Computed values

r2SCAN+rVV10 predicts that the band of the rock of CH2 bonded to C and Si (mixed with the antisymmetric Si-O stretch of O bonded to C and Si; one mode per cell) at the reacting site after the step O-H* + Si(nPr)(OMe)3 → O-Si(nPr)(OMe)2* + MeOH on Q³ α-cristobalite SiO2(101) surface (4.9 SiOH nm⁻²) (cell area 1.6 nm²) (remark: such values missed their lab check in r2SCAN+rVV10; the product may have lower forms; less sure, as it couples to atoms that were held) has a harmonic wavenumber of 711 cm^-1.

DFT-PBEsol gives the band of the bend of OH bonded to Al and Zn (mixed with the bend of OH bonded to two Zn; the higher in wavenumber of 2 such; one mode per cell) at the reacting site after the step O-AlCl2* + H2O → O-AlCl(OH)* + HCl (earlier: AlCl3 monomer binds at O-H and loses Cl as HCl) on amorphous InGaZnO4 with a surface OH density of 6.9 nm⁻² (cell area 1.2 nm²) (remark: such values missed their lab check in r2SCAN+rVV10; one small patch, and a learned potential made the glass; the product may have lower forms) a harmonic wavenumber of 753 cm^-1.